DFT results

According to HSE06, a Ge dangling bond (backed by two Ge and one O) with added F near the interface of Al2O3 on Ge(001) (0.8 Å into the Ge from interface 1, the upper (001) face of Ge against Al2O3) (remark: one site in one model; the site was built around H, so may be tight; a lower structure may be missing; the passivant also bonds to other atoms; not checked against measurements) has a binding energy referenced to interstitial fluorine 7.1 Å inside the germanium (positive when bound, Fermi level at the germanium valence band edge) of 2.59 eV, a F binding energy referenced to an interstitial site 7.1 Å inside the Ge (Fermi level at the center of the Ge bandgap, positive if favorable) of 2.13 eV and an energy gained on trapping F from an interstitial site 7.1 Å deep in the Ge with EF at the bottom of the Ge conduction band of 1.46 eV.